When ferromagnetic Ni(100) with one Ni atom at a depth of 1.7 Å replaced by Sn is calculated with rev-vdW-DF2 (remark: this method missed its lab check on pure metals), the substitutional formation energy of Sn on the Ni site relative to α-Sn and ferromagnetic bulk Ni is -0.04 eV and the E_segr from a like site at 5.2 Å depth to this site (negative if exothermic) is 0.09 eV. When Ti in place of one Ru atom in the top plane of the Ru(10-11) surface is calculated with RPBE on rescaled rev-vdW-DF2 geometries (remark: the same calculation in rev-vdW-DF2 missed its lab check on pure metals), the Ti_Ru defect formation energy with chemical potentials from solid Ti and solid Ru is -1.33 eV and the E_segr from a like site at 4.4 Å depth to this site (negative if exothermic) is -0.29 eV. We ran rev-vdW-DF2 on Hf_Si in ScSi(010) (Sc-terminated, site depth 5.4 Å) (lattice parameters c < a < b) (remark: this method missed its lab check on pure metals; run without spin, though it may be magnetic) and found that its Hf_Si defect formation energy with chemical potentials from solid Hf and solid Si is 3.73 eV. When Zr-substituted IrSi(011) (Si-terminated, one Si → Zr, site depth 1.5 Å) (unit cell with b < a < c) is calculated with RPBE on rescaled rev-vdW-DF2 geometries (remark: the same calculation in rev-vdW-DF2 missed its lab check on pure metals; a whole plane shifted sideways, so it may depend on the slab's size), the Zr_Si defect formation energy with chemical potentials from solid Zr and solid Si is 0.68 eV. We ran PBEsol on r²SCAN geometries on Pt-for-Ta substitution in amorphous Ni50Ta50 (average over sites) (remark: not checked against measurements; a learned potential made the glass; only 2 sites gave a value) and found that its substitutional defect formation energy (bulk Pt and bulk Ta reservoirs) is -1.19 eV. We ran RPBE on rescaled rev-vdW-DF2 geometries on stepped Rh(211) with one Rh atom at a depth of 4.5 Å replaced by Sc (remark: the same calculation in rev-vdW-DF2 missed its lab check on pure metals) and found that its Sc_Rh defect formation energy with chemical potentials from solid Sc and solid Rh is -1.78 eV. We ran BEEF-vdW on rescaled rev-vdW-DF2 geometries on Rh_Ti in C49-TiSi2(021) (Si termination, site depth 1.3 Å) (axes a < c < b) (remark: the same calculation in rev-vdW-DF2 missed its lab check on pure metals; the real surface would probably be partly covered by its own adatoms) and found that its Rh_Ti defect formation energy with chemical potentials from solid Rh and solid Ti is 0.96 eV and its E_segr from a like site at 4.5 Å depth to this site (negative if exothermic) is -0.72 eV. When Rh in place of one Ir atom 1.8 Å below the Ir(100) surface is calculated with rev-vdW-DF2 (remark: this method missed its lab check on pure metals; the real surface reconstructs, unlike this one), the Rh_Ir defect formation energy with chemical potentials from solid Rh and solid Ir is -0.06 eV and the E_segr from a like site at 3.8 Å depth to this site (negative if exothermic) is 0.03 eV. When Mo/Si-terminated tetragonal MoSi2(110) with one Si atom 4.5 Å below the surface replaced by Hf is calculated with r²SCAN+rVV10 on rescaled rev-vdW-DF2 geometries (remark: the same calculation in rev-vdW-DF2 missed its lab check on pure metals), the Hf_Si defect formation energy with chemical potentials from solid Hf and solid Si is 1.62 eV. When a single Ag-for-Si substitution 5.1 Å under the mixed Si–Ti termination of Ti5Si3(0001) is calculated with RPBE on rescaled rev-vdW-DF2 geometries (remark: the same calculation in rev-vdW-DF2 missed its lab check on pure metals), the Ag_Si defect formation energy with chemical potentials from solid Ag and solid Si is 2.83 eV. We ran rev-vdW-DF2 on hafnium replacing one silicon atom in the outermost layer of the (210) surface of TiSi terminated by silicon and titanium (b shortest, a longest axis (b < c < a)) (remark: this method missed its lab check on pure metals) and found that its Hf_Si defect formation energy with chemical potentials from solid Hf and solid Si is 2.62 eV and its E_segr from a like site at 5.0 Å depth to this site (negative if exothermic) is -0.77 eV. We ran BEEF-vdW on rescaled rev-vdW-DF2 geometries on Mo in place of one Ta atom 3.7 Å below the N-terminated ε-TaN(10-11) surface (remark: the same calculation in rev-vdW-DF2 missed its lab check on pure metals) and found that its Mo_Ta defect formation energy with chemical potentials from solid Mo and solid Ta is 2.01 eV. When Ta-for-Nb substitution in amorphous NbN (average over sites) is calculated with r2SCAN meta-GGA (remark: not checked against measurements; a learned potential made the glass), the substitutional defect formation energy (bulk Ta and bulk Nb reservoirs) is 0.11 eV. When Rh substituted for a single top-layer N atom at the (100) face of TiN (structural relaxation displaces rhodium from the site) is calculated with rev-vdW-DF2 (remark: this method missed its lab check on pure metals), the substitutional energy of Rh in place of N (Rh from bulk Rh, N to NH3 gas − 3/2 H2) is 2.34 eV and the E_segr from a like site at 4.3 Å depth to this site (negative if exothermic) is -3.93 eV. When Zr-for-Ti substitution in amorphous Ti47N33O20 (average over sites) is calculated with PBEsol on r²SCAN geometries (remark: not checked against measurements; a learned potential made the glass), the substitutional defect formation energy (bulk Zr and bulk Ti reservoirs) is 0.19 eV. When Sc-substituted ZrSi2(021) (Si-terminated, one Si → Sc, site depth 5.3 Å) (lattice parameters c < a < b) is calculated with r²SCAN+rVV10 on rescaled rev-vdW-DF2 geometries (remark: the same calculation in rev-vdW-DF2 missed its lab check on pure metals), the Sc_Si defect formation energy with chemical potentials from solid Sc and solid Si is 1.57 eV. When Rh in place of one Al atom in the top plane of the Al-terminated RuAl(100) surface is calculated with BEEF-vdW on rescaled rev-vdW-DF2 geometries (remark: the same calculation in rev-vdW-DF2 missed its lab check on pure metals), the Rh_Al defect formation energy with chemical potentials from solid Rh and solid Al is 1.66 eV and the E_segr from a like site at 5.8 Å depth to this site (negative if exothermic) is -0.56 eV. When one Mn atom filling a monovacancy 3.6 Å beneath the Cu(100) surface is calculated with r²SCAN+rVV10 on rescaled rev-vdW-DF2 geometries (remark: the same calculation in rev-vdW-DF2 missed its lab check on pure metals), the formation energy of substitutional Mn with respect to an isolated Mn atom and elemental solid Cu is -3.35 eV and the E_segr from a like site at 5.4 Å depth to this site (negative if exothermic) is 0.01 eV. We ran RPBE on rescaled rev-vdW-DF2 geometries on stepped Mo(321) with one Mo atom at a depth of 4.0 Å replaced by Ir (remark: the same calculation in rev-vdW-DF2 missed its lab check on pure metals) and found that its Ir_Mo defect formation energy with chemical potentials from solid Ir and solid Mo is 0.24 eV.